Simulation summary

| crystal | system | theory | remark | vertical emission energy if radiative (electron capture at charge +4) [eV] | vertical photoionization energy (electron release from charge +3) [eV] |
|---|---|---|---|---|---|
| monoclinic hafnium dioxide | molybdenum interstitial, M_tot = 2 μ_B at q = +4, M_tot = 1 μ_B at q = +3 | HSE06 | the spin is unsure; an unsure charge correction; such energies were too low in their lab check | 2.95 | 4.64 |